Computed values

compound, system, functional, remark, QCC C_Q for Zn-67 [MHz], asymmetry parameter of the nuclear quadrupole interaction
amorphous InGaZnO4 of low density (5.53 g/cm³), "Zn atom (neighbours O at 1.90, 2.05, 2.24 and 2.30 Å; H at 1.66 Å; nearest metal In at 3.07 Å; 1.66 Å from the defect) at interstitial H (charge -1; as H on metal; nearest metals Zn at 1.7 Å, In at 1.9 Å, Zn at 3.0 Å, Ga at 3.3 Å and Ga at 3.5 Å)", LAK on r²SCAN geometries, "such values missed their lab check; a learned potential made the glass; usually not the lowest form at this charge; the sign means little, as η is near 1", -20.0, 0.98